First-principles data

hybrid DFT (HSE06) run on MgCdSSe (R3m), -2.25% biaxial strain in the (0001) plane, other dimensions held finished: calculated energy gap = 2.37 eV
HSE12 run on MgHg2TeSSe (P21) finished: calculated min. direct gap = 1.564 eV